DFT results

1. rhombohedral Sr2Pt3Cu [No. 166]: r2SCAN mean Bader charge (Sr) 1.34 e, mean Bader charge (Pt) -0.90 e, mean Bader charge (Cu) 0.02 e
2. 3R-AgNiO2: HSE06 calculated band gap 0.00 eV
3. HgGaSCl [P3m1]: r2SCAN+rVV10 quadrupole coupling size (S) 12.1 MHz, highest NQR line (S) 6.05 MHz, field gradient Vzz (Cl) 21.5 ×10²¹ V/m², field gradient's asymmetry (Cl) 0.00, quadrupole coupling size (Cl) 42.4 MHz, highest NQR line (Cl) 21.2 MHz
4. rhombohedral Sb2Te2S [No. 166]: GW (G0W0@HSE06) calculated band gap 0.55 eV
5. triclinic Rb6InP3 [No. 1]: HSE06 calculated band gap 1.34 eV
6. monoclinic ordered La3PSe1.5S0.5 [No. 12]: r2SCAN+rVV10 energy of formation -2.21 eV per atom
7. orthorhombic Sc2Zn3Ga [No. 25]: r2SCAN electrons per atom (filled shells, Ga 4p) 3.0, band centre from the Fermi level (filled shells, Ga 4p) -2.75 eV
8. monoclinic K3UCl6 [No. 14]: r2SCAN+U distance to the next valence band of its spin 0.00 eV
9. trigonal SrHgPaCl6 [No. 163]: r2SCAN+rVV10 mean electron mass 30.00 electron masses
10. tetragonal NaCaScF6 [No. 102]: r2SCAN hole mass (in the ab plane) 6.0 m_e, hole mass (along c) 7.0 m_e
11. Sr4Ag3Al [Pmm2]: r2SCAN volume 32.2 Å³ per atom
12. rhombohedral CaScBi2 [No. 166]: r2SCAN+rVV10 absorption of a small sphere in water (400 to 700 nm) 17 μm²/μm³, absorption of a small sphere in water (700 to 1350 nm) 9.0 μm²/μm³